Computed values

PET-OMAD-S+D3(BJ) (machine-learned potential) run on cubic BaSrZnWO6 (space group F-43m) (remark: doubtful: the cell and its end members may not have kept one structure) finished: excess enthalpy over a mechanical mixture of Fm-3m Sr2ZnWO6 and Fm-3m Ba2ZnWO6 = 5.570 meV per atom